{"compound": "monoclinic In2NbCl4F2", "space_group": "C2/m", "method": "r²SCAN+rVV10", "zz component of the F electric-field-gradient tensor in its principal axis system [×10²¹ V/m²]": 2.38, "asymmetry parameter of the electric field gradient at F": 0.32}
{"compound": "tetragonal Sc2PdCu", "space_group": "P4/mmm", "method": "r2SCAN", "formation energy from the elements [eV atom⁻¹]": -0.6}
{"compound": "Mg8Ni2Ir", "space_group": "C2/m", "method": "r2SCAN", "unscreened Drude plasma energy [eV]": 4.60, "minimum unscreened ħω_p over polarizations [eV]": 4.07, "energy of the lowest-lying plasmon [eV]": 12.88, "Q_LSP (−ε′/ε″) at 633 nm": 0.34, "solar energy absorption of an opaque layer [%]": 34, "daylight transmittance of a 10 nm film [%]": 24}
{"compound": "ZrCo2Ga3", "space_group": "Cmcm", "method": "r2SCAN", "Zr 4d partial density of states at the Fermi level per eV per Zr atom": 0.75, "Co 3d partial density of states at the Fermi level per eV per Co atom": 0.74, "Ga 4s partial density of states at the Fermi level per eV per Ga atom": 0.021, "Ga 4p partial density of states at the Fermi level per eV per Ga atom": 0.17}
{"compound": "Sc2RhPdGa4", "space_group": "Amm2", "method": "r2SCAN", "hyperbolic bandwidth [eV]": 0.00, "average interband dielectric loss factor ε″ over the 800–2500 nm band": 27}
{"compound": "Bi2SbSe4", "space_group": "C2/m", "method": "r²SCAN+rVV10", "average net Bader charge per Bi atom [e]": 1.03, "average net Bader charge per Sb atom [e]": 0.84, "average net Bader charge per Se atom [e]": -0.73}
{"compound": "orthorhombic NpRuSbH2", "space_group": "Cmcm", "method": "r2SCAN", "atomic volume [Å³/atom]": 14}
{"compound": "tetragonal SrPdCuAs2", "space_group": "P4/nmm", "method": "r2SCAN", "arsenic 4p occupation number per atom": 4.0, "centre of gravity of the occupied As 4p states with respect to the Fermi energy [eV]": -3.51}
{"compound": "tetragonal La2AgBi", "space_group": "P4/mmm", "method": "r²SCAN+rVV10", "volume scaling exponent of the magnetic moment": 0.69, "bulk modulus B [GPa]": 56.4}
{"compound": "orthorhombic GdAuAs2", "space_group": "Pnma", "method": "r2SCAN", "formation energy from the elements [eV atom⁻¹]": -0.8}
{"compound": "monoclinic Ba5Ag2F12", "space_group": "C2/m", "method": "r2SCAN", "minimum silver–fluorine bond distance d_min [angstrom]": 2.36, "minimum barium–fluorine bond distance d_min [angstrom]": 2.51}
{"compound": "cubic NiGaSi", "space_group": "F-43m", "method": "r2SCAN", "mean Bader atomic volume of nickel [Å3]": 13.5, "mean Bader atomic volume of gallium [Å3]": 12.9, "mean Bader atomic volume of silicon [Å3]": 15.1}
{"compound": "monoclinic Sc2Mn2Ge2C", "space_group": "C2/m", "method": "r2SCAN", "zz component of the C electric-field-gradient tensor in its principal axis system [×10²¹ V/m²]": -2.05, "asymmetry parameter of the electric field gradient at C": 0.04}
{"compound": "MoPd4Pt4", "space_group": "I4/mmm", "method": "r2SCAN", "DOS at the Fermi level (SOC included) [per eV per atom]": 1.00}
{"compound": "triclinic La5Gd3O12", "space_group": "P1", "method": "r2SCAN", "bulk-to-shear modulus ratio": 2.69, "speed of longitudinal sound waves [km/s]": 5.41, "transverse sound velocity [km/s]": 2.70, "average sound speed v_avg [km/s]": 3.03, "θ_D [K]": 348, "κ_min [W m⁻¹ K⁻¹]": 0.90}
{"compound": "orthorhombic TiFeSb", "space_group": "Pnma", "method": "r2SCAN", "electronic density of states at the Fermi level N(E_F) [per eV per atom]": 0.38}
{"compound": "triclinic RbSe3S", "space_group": "P-1", "method": "r²SCAN+rVV10", "calculated minimum direct energy gap [eV]": 0.48}
{"compound": "Ba9Nb2O(CN2)N8", "space_group": "P-1", "method": "r2SCAN", "m*_DOS (electrons) [m_0]": 2.4, "N_C (300 K) [cm⁻³]": 9.1e+19, "energy difference between the first and second conduction bands [eV]": 0.02, "m_h* [m_0]": 14, "hole density-of-states effective mass [m_0]": 11, "effective density of states in the valence band at 300 K [cm⁻³]": 9.3e+20}
{"compound": "triclinic CoVO3", "space_group": "P-1", "method": "r²SCAN+U", "stiffness coefficient c44 [GPa]": 66.9, "stiffness coefficient c55 [GPa]": 61.3, "stiffness coefficient c66 [GPa]": 98.0, "stiffness coefficient c14 [GPa]": -5.6, "stiffness coefficient c15 [GPa]": 15.0, "stiffness coefficient c16 [GPa]": 0.8}
{"compound": "tetragonal Ti2Fe3Al", "space_group": "P4/mmm", "method": "r2SCAN", "average net Bader charge per Ti atom [e]": 1.29, "average net Bader charge per Fe atom [e]": -1.43, "average net Bader charge per Al atom [e]": 1.72}
{"compound": "orthorhombic La5Fe2Bi", "space_group": "Fmmm", "method": "r2SCAN", "stiffness coefficient c11 [GPa]": 57.0, "stiffness coefficient c12 [GPa]": 24.3, "stiffness coefficient c13 [GPa]": 34.3, "stiffness coefficient c22 [GPa]": 89.1, "stiffness coefficient c23 [GPa]": 28.9, "stiffness coefficient c33 [GPa]": 43.9}
{"compound": "triclinic La2MnCrO6", "space_group": "P-1", "method": "r²SCAN+U", "mean Bader atomic volume of lanthanum [Å3]": 17.4, "mean Bader atomic volume of manganese [Å3]": 7.5, "mean Bader atomic volume of chromium [Å3]": 7.4, "mean Bader atomic volume of oxygen [Å3]": 11.8}
{"compound": "trigonal Cs2LaTa6O3Br15", "space_group": "P-31c", "method": "r²SCAN+rVV10", "energy above hull (E_hull) [meV per atom]": 0.0, "cohesive energy [eV atom⁻¹]": 4.92, "mass density [g/cm³]": 6.48, "E_form (SOC) [eV atom⁻¹]": -1.713}
{"compound": "orthorhombic In7Sn5", "space_group": "Pmm2", "method": "r2SCAN", "DOS at the Fermi level (SOC included) [per eV per atom]": 0.48}